Compound & Space group & Case & Functional & Remark & ΔE$_f$ [eV atom⁻¹] \\
\hline
CrNi$_3$S$_4$ & P$\bar{4}$3m & - & r2SCAN meta-GGA & - & -0.58 \\
B$_2$AsSb & Aem2 & - & BEEF-vdW & doubtful: it includes the strain energy of another functional's geometry & 0.23 \\
Ta$_2$Pt$_2$AlIn & P$\bar{4}$m2 & - & RPA@r2SCAN & - & -0.56 \\
BaAl2ZrO6 & R32 & - & MS1 & doubtful: it includes the strain energy of another functional's geometry & -3.03 \\
TaHfW$_4$ & C2/m & - & RPA@r2SCAN & - & -0.01 \\
SrPd$_2$O$_6$ & P$\bar{3}$1m & - & r2SCAN meta-GGA & doubtful: two programs disagree under PBEsol & -0.96 \\
LaCdPO & R$\bar{3}$m & - & MACE-MPA-0 (machine-learned potential) & - & -1.88 \\
CaIr$_2$In$_7$ & I4/mmm & - & MS-PBEl & doubtful: it includes the strain energy of another functional's geometry & -0.25 \\
Ag3VTe4 & P-43m & - & DFT (PBEsol) & - & -0.10 \\
Zr5Se6Te4 & P-3m1 & - & rev-vdW-DF2 & doubtful: it includes the strain energy of another functional's geometry & -1.20 \\
ZrTiN$_2$H$_2$ & P4mm & - & r2SCAN meta-GGA & - & -0.96 \\
Cu2Ga2S3Te & C2 & - & DFT-LDA & - & -0.53 \\
W$_2$Ru$_7$Pt & P3m1 & - & DFT-LDA & doubtful: it includes the strain energy of another functional's geometry & 0.02 \\
NiVF6 & R-3 & - & r2SCAN meta-GGA & not the ground state & -2.79 \\
CsGaCdCl6 & P312 & - & MACE-MPA-0 (machine-learned potential) & - & -1.45 \\
Mg$_3$Zn$_3$Se$_5$Te & P3m1 & - & DFT-LDA & - & -0.84 \\
W$_2$RhNi$_8$ & C2/m & - & HSE06 hybrid DFT & doubtful: it includes the strain energy of another functional's geometry & 0.07 \\
CdSiS & P3m1 & - & RPA@r2SCAN & doubtful: it includes the strain energy of another functional's geometry & -0.06 \\
BeCd$_6$Te$_7$ & R3 & - & optPBE-vdW & - & -0.42 \\
Na3ScF6 & Fm-3m & - & DFT-LDA & - & -3.31 \\
C$_{10}$H$_{10}$Cl$_6$IN$_2$P & C2/m & - & HSE06+D3(BJ) & doubtful: it includes the strain energy of another functional's geometry & -0.21 \\
Sc$_3$Sb$_2$Te & C2/m & C2/m ordered phase & DFT (PBEsol) & doubtful: it relaxed to a cell whose proportions differ from the given one's by over 8% & -1.07 \\
AuAgSn4 & Fd-3m & - & PET-OMat-S (machine-learned potential) & - & -0.05 \\
BaCeGe$_2$ & Cmcm & - & HSE06 hybrid DFT & doubtful: it includes the strain energy of another functional's geometry & -0.90 \\
Ta$_4$TiPt$_3$ & Cmmm & - & r2SCAN meta-GGA & - & -0.55 \\
ZnZrF$_6$ & R$\bar{3}$ & - & DFT (PBEsol) & - & -3.21 \\
K$_2$Li$_2$SrP$_2$ & R$\bar{3}$m & - & r2SCAN meta-GGA & - & -0.73 \\
TiSi$_3$VC$_5$ & P3m1 & - & LAK & doubtful: it includes the strain energy of another functional's geometry & -0.16 \\
Hf$_2$Mn$_4$Al$_3$ & P$\bar{3}$m1 & FM ordering & r2SCAN meta-GGA & - & -0.16 \\
GaCuS$_2$ & R$\bar{3}$m & - & r2SCAN meta-GGA & - & -0.49 \\
Pb$_3$STe$_2$ & Immm & - & HSE06 hybrid DFT & - & -0.46 \\
TaIr$_3$ & Pmmn & - & DFT-LDA & doubtful: it includes the strain energy of another functional's geometry & -0.59 \\